crystal; space group; functional; result
K₂ZrIrO₆; Fm-3m, No. 225; DFT-HSE06; calculated lowest direct bandgap 0.93 eV
ordered Ba₀.₅Ca₀.₅TiN₂; P4mm, No. 99; DFT-HSE06; "calculated lowest direct bandgap 1.95 eV; calculated fundamental gap including spin–orbit effects 1.75 eV"
SrHf(BO₃)₂; R-3, No. 148; DFT-HSE06; "calculated lowest direct bandgap 7.17 eV; calculated fundamental gap including spin–orbit effects 7.07 eV; calculated lowest direct energy gap with spin–orbit effects 7.15 eV"
MgAl₂Se₄; P-42m, No. 111; DFT-HSE06; "calculated lowest direct bandgap 3.25 eV; calculated fundamental gap including spin–orbit effects 3.10 eV"
FrLi₂I₃; P-4m2, No. 115; DFT-HSE06; "calculated lowest direct bandgap 4.89 eV; calculated fundamental gap including spin–orbit effects 4.55 eV; calculated lowest direct energy gap with spin–orbit effects 4.55 eV"
AgCd₂AlS₄; I-42m, No. 121; GW (G₀W₀@r²SCAN); "calculated lowest direct bandgap 2.75 eV; QP renormalization factor Z_VBM 0.77; CBM quasiparticle weight Z 0.81; calculated fundamental gap including spin–orbit effects 2.71 eV; calculated lowest direct energy gap with spin–orbit effects 2.74 eV"
C₃₂H₂₆N₂; P-1, No. 2; DFT-HSE06; "calculated lowest direct bandgap 3.20 eV; calculated fundamental gap including spin–orbit effects 3.18 eV"
AlPSe₄; P-42c, No. 112; GW (G₀W₀@r²SCAN); "calculated lowest direct bandgap 3.29 eV; QP renormalization factor Z_VBM 0.76; CBM quasiparticle weight Z 0.78; calculated fundamental gap including spin–orbit effects 3.03 eV; calculated lowest direct energy gap with spin–orbit effects 3.25 eV"